| crystal | space group | system | functional | remark | result |
|---|---|---|---|---|---|
| near-interface trivalent silicon (two Si back bonds, one O back bond), HfO2/SiO2 bilayer on Si(001) | - | 0.6 Å into the Si from interface 1, the upper (001) face of Si against SiO2, total charge 0, reaction: Si• + H2O → Si-OH + H | LC-ωPBE | one path at one site in one model; the released atom ends up bonded, not free; an end point may not be fully relaxed; not checked against measurements | ETS − E(DB⁰) − E(H2O, gas) 0.84 eV |
| MoSi2 | I4/mmm | suspended (001)-oriented film, 1.95 nm in thickness,, slab of 15 atomic layers cleaved to leave Si 1.29 Å above the underlying Mo plane on each face | r2SCAN | not checked against measurements | energy per atom relative to the bulk crystal at 0 K 0.210 eV/atom; excess energy normalized by the nominal surface area at 0 K 2.46 J m-2 |
| amorphous indium gallium oxide with an atomic In:Ga ratio of 3:1 | - | O atom (bonded to 3 In; 2.98 Å from the defect) at interstitial H (charge -1; as a hydroxyl; nearest metals In at 2.5 Å, In at 2.5 Å, In at 2.8 Å, In at 3.0 Å and In at 3.1 Å) | LAK on r2SCAN geometries | such values missed their lab check; a learned potential made the glass; it may ionize in a larger cell; metals trap two of the electrons, and in HSE06 such forms are almost never as stable as charge +1; includes a lasting rearrangement of the glass | C_Q(¹⁷O) 4.28 MHz |
| gaseous Ta(iPr)F4⁻ | - | doublet, anion of: tetrafluoro(isopropyl)tantalum | ωB97X-D3(BJ) | - | Hirshfeld charge of the tantalum atom 0.58 e; isopropyl Hirshfeld charge -0.32 e; least positive fluorine partial atomic charge (Hirshfeld) -0.32 e; maximum F partial atomic charge (Hirshfeld) -0.31 e; Hirshfeld spin on Ta 0.81; Hirshfeld spin population on the isopropyl ligand 0.07 |
| AlCl3 on GaN(10-10) with every surface Ga bonded to one F and every surface N bonded to one H | - | coverage 1.01 × 10¹⁴ cm⁻², molecular state | r2SCAN+rVV10 | not checked against measurements; at best metastable, as a reacted form is lower in r2SCAN+rVV10 | adsorption energy with respect to 1/2 Al2Cl6(g) -0.96 eV |
| solution-phase oxidation by HO2⁻ of the Si–Sn linkage in Si(OH)3–SnH3 (a cluster mimicking SiGeSn, with water as solvent) | - | 3 additional explicit water molecules, 1 M etchant, stepwise oxidation | ωB97M-V/SMD//B3LYP-D4 | this method missed its lab check; the change with temperature is unreliable | activation free energy at 80 °C (largest rise from the reactants or any earlier minimum) 38.1 kJ/mol; log10 of the per-bond transition state theory rate in s⁻¹ at 80 °C in 1 M etchant 7.2 |
| acetic acid adsorbed on Si(111), with one Cl on each top Si atom | - | coverage 0.87 × 10¹⁴ cm⁻², molecular state | r2SCAN+rVV10 | not checked against measurements | E_ads (negative for stable adsorption) -0.25 eV |
| zincite (ZnO) | - | P substitutional on Zn (PZn), charge +3, atom: O with 1 P at 1.57 Å and 1 Zn at 2.25 Å, 1.6 Å from the defect | r2SCAN | - | O Bader charge q (ground state) -1.49 e; change in O Bader charge relative to the perfect crystal -0.22 e |
| B20 CoSi(001) / about 10 Å of melt-quenched TaN / B20 CoSi(001) junction | - | minimum-energy sample out of 3 small ones, bottom layer first, close-packed directions ∥ | PBEsol + Landauer transport | the same calculation in r2SCAN missed its lab check on sharp joins of pure metals; a learned potential made the glass; sensitive to the cell, as the crystal has few channels; its magnetic state is unsure | areal resistance 56.0 fΩ m²; average electron reflection coefficient 80.7 %; Landauer conductance per unit area 0.01442 ×10¹⁵ S/m² |
| bare Ru(0001) | - | C atom (bonded to 3 H and N; one of 8 alike) of intact adsorbed Mo(NMe2)4, coverage 0.99 per nm² | RPBE ΔSCF on r2SCAN+rVV10 geometries | its lab check passed, but had no case like this | EB(C 1s) (EF = 0, calibrated to one experimental line) 285.46 eV |
| HF/HCl-induced Si–O scission in Si(OSiH3)(OH)2-OSiH3 (a cluster mimicking SiO2) in aqueous medium | - | 3 extra explicit H2O, [preassociated etchant] = 1 M, associative mechanism | LC-ωPBE-D3(BJ)/SMD//B3LYP-D4 | this method missed its lab check; in ωB97M-V/SMD it lies below a neighboring minimum, so is no barrier from that side | free energy of the hydrogen-transfer transition state TS2 with respect to the isolated reactants at 25 °C 40.6 kJ/mol; ΔG(separated reactants → H-transfer TS3) at 25 °C 38.6 kJ/mol |
| Cl2/a-SiO2 with 4.1 surface OH groups per nm² | - | coverage 0.69 × 10¹⁴ cm⁻², molecular state | ωB97M-V//r2SCAN+rVV10 | the same calculation in r2SCAN+rVV10 missed its lab check; one small patch, and a learned potential made the glass; the surface is metastable, as it has a lower form | E_ads (negative for stable adsorption) -0.42 eV |
| GaAs (F-43m) with Te on 3.12% of the As sites (6.9×10²⁰ cm⁻³) | - | periodic array of neutral dopants, at the undoped r2SCAN lattice, no spin-orbit coupling | HSE06 on r2SCAN geometries | not checked against measurements | EF − EC (rigid-band approximation, undoped host at the same electron concentration) 0.740 eV; Fermi-level density of states N(EF) for the same number of electrons in rigid host bands 4.4e+21 per eV per cm³ |
| one Co atom on free-standing graphene with a single C vacancy, at 6% biaxial tension | - | - | rev-vdW-DF2 on r2SCAN+rVV10 geometries | the same calculation in r2SCAN+rVV10 missed its lab check | maximum binding energy over all sites, relative to the free atom (positive = bound) 8.57 eV; energy of the transition state for crossing the sheet, with the free atom as zero -7.53 eV; most favourable site energy, adatom on the perfect sheet taken as zero -6.79 eV; energy of the penetration transition state referenced to the adatom on the pristine sheet -5.76 eV |
| gas-phase reaction BH2 → BH + H | - | - | a collision-limit estimate on CCSD(T)//PBE0-D3(BJ) | not checked against measurements | upper-limit estimate of log10(k∞ / s⁻¹) at T = 200 °C -21.2; upper-limit estimate of log10(k∞ / s⁻¹) at T = 300 °C -14.7; upper-limit estimate of log10(k∞ / s⁻¹) at T = 400 °C -10.2 |
| SiH3CH3* dissociation to CH3* and SiH3* on the silicon-terminated (021) surface of C49-phase TiSi2 (a < c < b setting) | - | - | optB88-vdW//rev-vdW-DF2 | not checked against measurements | reaction energy with each species adsorbed separately -1.02 eV |
| wurtzite GaN with Sc on 16.7% of the cation sites, with the dopants filling whole columns along c | - | stress-free, Ga40Sc8N48 cell | HSE06 | - | unit-cell parameter a 3.244 Å; unit-cell dimension along the c axis 5.192 Å |
| amorphous Al2O3 with a surface fluorine density of 7.2 nm⁻² | - | N atom (bonded to 2 C and Si, and to Al of the surface) of intact adsorbed SiH(NMe2)3, surface coverage 0.90 nm⁻² | HSE06 ΔSCF on r2SCAN+rVV10 geometries | its lab check passed, but had no case like this; one small patch, and a learned potential made the glass; the surface is metastable, as it has a lower form | binding energy Eb of the nitrogen 1s level with respect to the vacuum level of the surface without adsorbates (calibrated to one measured line) 406.10 eV |
| gaseous PtOBr⁺ | - | triplet, cation of: bromooxoplatinum | B2GP-PLYP-D3(BJ)//ωB97X-D3(BJ) | the singlet is spin-contaminated, so the true gap may differ much | electronic energy of the singlet state with respect to the triplet state 0.81 eV |
| zinc blende GaAs | - | N interstitial defect (N_i) | HSE06 | a lower state may be missing; this method missed its lab check | minimum stable charge state -1 e |
| gas-phase reaction Li(tfac) → Li + tfac | - | tfac: trifluoroacetylacetonato | a collision-limit estimate on PBE0-D3(BJ) | not checked against measurements | upper-limit estimate of log10(k∞ / s⁻¹) at T = 200 °C -36.6; upper-limit estimate of log10(k∞ / s⁻¹) at T = 300 °C -27.2; upper-limit estimate of log10(k∞ / s⁻¹) at T = 400 °C -20.6 |
| solid SbBr3 | - | molecular crystal, space group Pnma | r2SCAN+rVV10//rev-vdW-DF2 | the same calculation in rev-vdW-DF2 missed its lab check on differences between like compounds; the crystal's bond lengths may be wrong, to judge by measurements | E_sub (no ZPE or thermal corrections) 80.0 kJ/mol; heat of sublimation at 298 K 75.1 kJ/mol |
| amorphous indium gallium oxide with an atomic In:Ga ratio of 1:1 | - | O atom (of a hydroxyl; neighbours In at 2.13 Å (which has 6 O), In at 2.13 Å (5 O); H at 0.982 Å; 0.98 Å from the defect) at interstitial H (charge +1; as a hydroxyl; nearest metals Ga at 2.4 Å, In at 2.7 Å, In at 2.8 Å, Ga at 3.1 Å and Ga at 3.3 Å) | LAK with a full core hole on r2SCAN geometries | such values missed their lab check; a learned potential made the glass | shift in the O K-edge absorption threshold with respect to the same atom without the defect 1.94 eV; O K-edge XAS centroid shift vs. the same atom in the defect-free structure 0.79 eV |
| hydroxylated monoclinic HfO2(-111), with 2.3 terminal OH and 2.3 bridging OH per nm² | - | surface Hf atom (bonded to 6 O, and to O of the adsorbate; 1.5 Å below the adsorbate-free surface's top heavy atom; one of 2 alike) beside intact adsorbed acetylacetone (enol), coverage 0.76 per nm² | PBEsol ΔSCF on r2SCAN+rVV10 geometries | its lab check passed, but had no case like this; its calibration, in a metal, may not carry over; at best metastable, as a reacted form is lower; a bond of the surface opens; less sure for a transition metal in a compound | binding energy Eb of the hafnium 4f7/2 level with respect to the vacuum level of the surface without adsorbates (calibrated to one measured line) 21.00 eV |
| aqueous [Ce(NH2OH)(H2O)7]³⁺ | - | dodecahedral, doublet, ligand bound by 1 O on N, protonated at amine N; ligand, in any protonation state: hydroxylamine | ωB97M-V/SMD//B3LYP-D4 with no outer waters | - | Wiberg bond order from Ce to the ligand's O on N 0.59; minimum cerium–water Wiberg bond index 0.26; max Wiberg BO for Ce–aqua bonds 0.32 |
| gas-phase ion-pair formation e⁻ + GaMeEt → GaEt⁺ + CH3⁻ + e⁻ | - | - | B2GP-PLYP-D3(BJ)//ωB97X-D3(BJ) | not checked against measurements | thermochemical onset at 0 K 8.82 eV |
| gas-phase reaction MgCp(iBu) → MgCp + iBu | - | - | a collision-limit estimate on PBE0-D3(BJ) | not checked against measurements | upper-limit estimate of log10(k∞ / s⁻¹) at T = 200 °C -7.6; upper-limit estimate of log10(k∞ / s⁻¹) at T = 300 °C -2.9; upper-limit estimate of log10(k∞ / s⁻¹) at T = 400 °C 0.4 |
| Al3Nb | I4/mmm | W substitutional on Al (WAl), Wyckoff position 2b (Al), D0_22 phase | PBEsol + defect scattering theory | not checked against measurements; only the initial slope, as a whole at.% may add far less; spin-orbit coupling would change it; it's magnetic in only some functionals; may not be converged with the cell's size | orientationally averaged specific residual resistivity (dilute limit) 350 μΩ cm per at.% |
| the gas-phase protolysis HfF4 + HCOOH → Hf(HCOO)F3 + HF | - | - | ωB97X-D3(BJ) | - | new Hf–O bond length in the first product 2.18 Å; MBO(Hf–O) for the new bond in the first product 1.04; Hirshfeld atomic charge of hafnium in product 1 0.96 e; distance between the newly bonded H and F atoms in the second product 0.93 Å; Mayer bond order (MBO) of the newly formed H–F bond in the second product 0.97 |
| L12 Al3Li | - | geometry optimized at the r²SCAN level | HSE06 + Boltzmann transport with a constant mean free path | not checked against measurements | [ρ(B) − ρ(0)]/ρ(0) (orbital, B ⊥ J, mean of three axes, Bλ = 100 T nm) 0.63 %; [ρ(B) − ρ(0)]/ρ(0) (orbital, B ⊥ J, mean of three axes, Bλ = 1000 T nm) 25 %; longitudinal orbital magnetoresistance Δρ/ρ at Bℓ = 100 T nm, averaged over three axes 0.21 %; longitudinal orbital magnetoresistance Δρ/ρ at Bℓ = 1000 T nm, averaged over three axes 7.0 % |
| oxygen vacancy in amorphous gallium–zinc oxide (Ga:Zn atomic ratio 5:1) | - | realization no. 7 of the 174-atom cell | HISS | a learned potential made the glass; not checked against measurements | (+2/0) charge transition level below the conduction band minimum, between the most stable site of each charge state 0.67 eV |
| gaseous Hf(OH)3 | - | name: trihydroxohafnium | binary-encounter-Bethe (BEB) theory on Hartree-Fock orbitals with an ωB97M-V threshold | not checked against measurements; Hartree-Fock's electronic state may differ from DFT's | total electron-impact ionization cross section at 50 eV 8.86 Å²; total electron-impact ionization cross section at 70 eV 9.63 Å²; total electron-impact ionization cross section at 100 eV 9.66 Å²; total electron-impact ionization cross section at 200 eV 8.09 Å²; total electron-impact ionization cross section at 500 eV 4.98 Å²; total electron-impact ionization cross section at 1000 eV 3.08 Å² |